Calculations on interstitial Ti in β-N₄Si₃ (net spin moment: 2 μB for charge +2, 3 μB for charge +1) with HISS (remark: such values missed their lab check) yield a reorganization energy in charge state +2, from the optimized geometry of charge state +1 of 0.55 eV, a Huang–Rhys factor S for relaxation in charge state +2 from the geometry of charge state +1 of 5.7, an accepting-mode phonon energy ħΩ for charge state +2, along the +2/+1 configuration coordinate of 84 meV, a reorganization energy in charge state +1, from the optimized geometry of charge state +2 of 0.54 eV, a Huang–Rhys factor S for relaxation in charge state +1 from the geometry of charge state +2 of 5.6 and an accepting-mode phonon energy ħΩ for charge state +1, along the +2/+1 configuration coordinate of 82 meV.